Simulation summary

monoclinic ordered Sn₀.₂₅Ge₁.₇₅C [No. 8] / GFN1-xTB (tight binding) / density of states within about 0.4 eV of the Fermi level 0.160 states/eV per atom
Ba2ScSbO6 [Fm-3m] / MACE-MPA-0 (machine-learned potential) / volume 14.3 Å³ per atom